| formula | system | method | remark | result |
|---|---|---|---|---|
| Si36.6Ca2.8O29.7N30.9 glass | - | r²SCAN+rVV10 | a learned potential made the glass | optical dielectric constant 3.10; static dielectric constant 6.72 |
| WZr glass | - | r2SCAN | a learned potential made the glass | harmonic c_V at 500 K 0.179 J g⁻¹ K⁻¹; harmonic c_V at 600 K 0.180 J g⁻¹ K⁻¹ |
| Si32.2Mg11.9O15.1N40.8 glass | - | r²SCAN+rVV10 | a learned potential made the glass | κ_min (Cahill-Pohl, 300 K) 1.5 W/m·K; high-temperature k_min from the Cahill model 2.1 W/m·K; P-wave velocity V_P 8.80 km s⁻¹; transverse elastic wave velocity 5.02 km s⁻¹ |
| germanium-tellurium glass (15 at.% Ge and 85 at.% Te) | - | r²SCAN+rVV10 | a learned potential made the glass | harmonic c_V at 100 K 0.173 J g⁻¹ K⁻¹; harmonic c_V at 150 K 0.191 J g⁻¹ K⁻¹; harmonic c_V at 200 K 0.198 J g⁻¹ K⁻¹; harmonic c_V at 250 K 0.202 J g⁻¹ K⁻¹; harmonic c_V at 300 K 0.204 J g⁻¹ K⁻¹; harmonic c_V at 400 K 0.206 J g⁻¹ K⁻¹ |
| amorphous Hf63La37 oxide | - | r²SCAN+rVV10 | a learned potential made the glass | κ_min (Cahill-Pohl, 300 K) 0.80 W/m·K; high-temperature k_min from the Cahill model 0.88 W/m·K; P-wave velocity V_P 4.55 km s⁻¹; transverse elastic wave velocity 2.30 km s⁻¹ |
| arsenic-selenium-sulfur glass (5 at.% As, 51 at.% Se and 44 at.% S) | - | r²SCAN+rVV10 | a learned potential made the glass; this method failed its lab check; its conductivities tend to be low | κ_AF at 600 K 0.132 W/m·K |
| Al2SiO5 glass | H on the O site, site-to-site average | HSE06 | this method failed its lab check; a learned potential made the glass; HSE06 spreads holes too much in silica; only 3 of 6 sites gave a value | U_eff (q = 0) -0.56 eV |
| Ti-doped Al2O3 glass (21 cation % Ti) | - | r²SCAN+rVV10 | a learned potential made the glass | optical dielectric constant 3.36; static dielectric constant 11.8 |